Fe2Pd3Ni (C2/m), (100) surface, 11.8 Å film by BEEF-vdW (remark: doubtful: it includes the strain energy of another functional's geometry) => surface formation energy 1.69 J m⁻²
Sn3Se4(110) surface (C2/m), film 7.6 angstroms in thickness by DFT-LDA (remark: doubtful: it includes the strain energy of another functional's geometry) => surface formation energy 0.51 J m⁻²
Sr3Pd2Sn3(010) surface (C2/m), film 4.7 angstroms in thickness by r²SCAN => surface formation energy 0.93 J m⁻²
Ca3Pt4Ga2 (C2/m), (010) surface, 8.5 Å film by TM (remark: doubtful: it includes the strain energy of another functional's geometry) => surface formation energy 1.32 J m⁻²
V5Au(100) surface (Cmmm), film 6.5 angstroms in thickness by GGA-PBEsol => surface formation energy 2.65 J m⁻²
Sr2MnTeO6(100) surface (I4/m), film 11.2 angstroms in thickness by SevenNet-0 (machine-learned potential) (remark: not the ground state) => surface formation energy 0.89 J m⁻²
Ba2Al(10-10) surface (P-62m), film 15.2 angstroms in thickness by r²SCAN => surface formation energy 0.42 J m⁻²
FeRhPd(110) surface (P4/nmm), film 7.6 angstroms in thickness by HSE (remark: doubtful: it includes the strain energy of another functional's geometry) => surface formation energy 1.79 J m⁻²
LaPdZnGa2(100) surface (I-4m2), film 6.5 angstroms in thickness by r²SCAN => surface formation energy 1.23 J m⁻²
Sc3PtZn3Si2(10-10) surface (P-62m), film 5.6 angstroms in thickness by MACE-MPA-0 (machine-learned potential) => surface formation energy 1.50 J m⁻²
Ni6Cu3Sn2Sb (P-3m1), (10-10) surface, 3.6 Å film by optPBE-vdW (remark: doubtful: it includes the strain energy of another functional's geometry) => surface formation energy 1.38 J m⁻²
HfMo2Ga2(101) surface (P4/mbm), film 10.6 angstroms in thickness by vdW-DF3-opt1 (remark: doubtful: it includes the strain energy of another functional's geometry) => surface formation energy 2.51 J m⁻²
LaSc2Ga4(100) surface (Immm), film 4.1 angstroms in thickness by HSE (remark: doubtful: it includes the strain energy of another functional's geometry) => surface formation energy 1.33 J m⁻²
RuCoCu2(110) surface (P4/mmm), film 8.8 angstroms in thickness by DFT-LDA (remark: doubtful: it includes the strain energy of another functional's geometry) => surface formation energy 2.53 J m⁻²
SrRhSn (P4/nmm), (100) surface, 9.0 Å film by PET-OMAD-S (machine-learned potential) => surface formation energy 0.74 J m⁻²
Ag2SnSe2Te(010) surface (Cmc21), film 7.5 angstroms in thickness by DFT-LDA (remark: doubtful: it includes the strain energy of another functional's geometry) => surface formation energy 0.19 J m⁻²
Ga5P3As2(100) surface (C2), film 8.7 angstroms in thickness by GGA-PBEsol => surface formation energy 1.12 J m⁻²
Al5P2As2Sb(010) surface (Cm), film 8.0 angstroms in thickness by HSE12s (remark: doubtful: it includes the strain energy of another functional's geometry) => surface formation energy 0.81 J m⁻²
SrPdAl3(100) surface (I4mm), film 13.0 angstroms in thickness by r2SCAN+rVV10 => surface formation energy 1.24 J m⁻²
SrIr2In2(100) surface (I4/mmm), film 9.0 angstroms in thickness by r2SCAN+SOC (remark: doubtful: it includes the strain energy of another functional's geometry) => surface formation energy 1.08 J m⁻²
Ca2BiF(001) surface (P21/c), film 10.3 angstroms in thickness by PET-MAD-S 1.6+D3(BJ) (machine-learned potential) => surface formation energy 0.47 J m⁻²
AgCu2(110) surface (I4/mmm), film 5.7 angstroms in thickness by vdW-DF-C09 => surface formation energy 1.80 J m⁻²
Be2Hf (P6/mmm), (11-20) surface, 15.1 Å film by DFT-LDA (remark: doubtful: it includes the strain energy of another functional's geometry) => surface formation energy 2.81 J m⁻²
Ti3Sb (I4/mcm), (101) surface, 9.3 Å film by HSE (remark: doubtful: it includes the strain energy of another functional's geometry) => surface formation energy 1.57 J m⁻²